{"formula": "non-crystalline Ga-Zn oxide of metal composition Ga:Zn = 1:5", "case": "Ga atom (neighbours O at 1.82, 1.86 and 1.93 Å; nearest metal Zn at 2.57 Å; 1.89 Å from the defect) with the most spin in its sphere at an O vacancy holding one H (charge 0; as H on metal; the missing O was bonded to 1 Ga and 2 Zn; nearest metals Zn at 1.6 Å, Ga at 1.9 Å, Zn at 1.9 Å, Zn at 3.1 Å and Zn at 3.5 Å)", "xc": "DFT (r2SCAN)", "remark": "not checked against measurements; a learned potential made the glass; it may ionize in a larger cell; this method's Ga and In couplings were 30 to 70% too small in two measured radicals; the isotropic part lacks core polarization; this form is never the stable one in HSE06", "isotropic ⁶⁹Ga hyperfine coupling [MHz]": 2057, "principal ⁶⁹Ga hyperfine value (smallest in size) [MHz]": 1981, "principal ⁶⁹Ga hyperfine value (middle in size) [MHz]": 1985, "principal ⁶⁹Ga hyperfine value (largest in size) [MHz]": 2206}
{"formula": "non-crystalline Ga-Zn oxide of metal composition Ga:Zn = 2:1", "case": "Ga atom (neighbours O at 1.83, 1.85, 1.88 and 1.93 Å; nearest metal Zn at 2.92 Å; 3.78 Å from the defect) at an O vacancy (charge +1; the missing O was bonded to 3 Ga; nearest metals Ga at 1.6 Å, Ga at 2.1 Å, Ga at 2.2 Å, Ga at 3.1 Å and Zn at 3.3 Å)", "xc": "LAK on r2SCAN geometries", "remark": "not checked against measurements; a learned potential made the glass; the isotropic part lacks core polarization; this form is never the stable one in HSE06", "isotropic ⁶⁹Ga hyperfine coupling [MHz]": 44.4, "principal ⁶⁹Ga hyperfine value (smallest in size) [MHz]": 41.0, "principal ⁶⁹Ga hyperfine value (middle in size) [MHz]": 41.2, "principal ⁶⁹Ga hyperfine value (largest in size) [MHz]": 51.0}
{"formula": "amorphous Ga-Zn oxide (Ga:Zn = 5:1)", "case": "Ga atom (neighbours O at 1.84, 1.87, 1.92, 1.97 and 2.06 Å; nearest metal Ga at 2.76 Å; 4.27 Å from the defect) at interstitial H (charge 0; as unbonded H; nearest metals Zn at 2.4 Å, Ga at 2.6 Å, Ga at 2.7 Å, Ga at 2.7 Å and Ga at 2.8 Å)", "xc": "LAK on r2SCAN geometries", "remark": "a learned potential made the glass; the isotropic part lacks core polarization; this form is never the stable one in HSE06", "isotropic ⁶⁹Ga hyperfine coupling [MHz]": 27.0, "principal ⁶⁹Ga hyperfine value (smallest in size) [MHz]": 24.9, "principal ⁶⁹Ga hyperfine value (middle in size) [MHz]": 25.0, "principal ⁶⁹Ga hyperfine value (largest in size) [MHz]": 31.2}
{"formula": "amorphous Ga-Zn oxide (Ga:Zn = 1:1)", "case": "Ga atom (neighbours O at 1.82, 1.93 and 1.95 Å; nearest metal Ga at 2.87 Å; 1.9 Å from the defect) with the most spin in its sphere at an O vacancy holding one H (charge 0; as H on metal; the missing O was bonded to 1 Ga and 3 Zn; nearest metals Zn at 1.8 Å, Zn at 1.9 Å, Ga at 1.9 Å, Ga at 2.9 Å and Zn at 3.0 Å)", "xc": "HSE06 on r2SCAN geometries", "remark": "not checked against measurements; a learned potential made the glass; it may ionize in a larger cell; this method's Ga and In couplings were 30 to 70% too small in two measured radicals; the isotropic part lacks core polarization; this form is never the stable one in HSE06", "isotropic ⁶⁹Ga hyperfine coupling [MHz]": 3901, "principal ⁶⁹Ga hyperfine value (smallest in size) [MHz]": 3830, "principal ⁶⁹Ga hyperfine value (middle in size) [MHz]": 3831, "principal ⁶⁹Ga hyperfine value (largest in size) [MHz]": 4043}